PBEsol on rescaled r2SCAN geometries gives a free-standing 1.3 nm thick (0001) film of NTa (space group P-6m2, no. 187) (ordered array of 6.7 hydrogen adatoms per nm² on the upper face of 9 atomic layers ending in tantalum on both sides) (remark: this method missed its lab check on elements' work functions) a work function Φ averaged over both faces of 4.97 eV.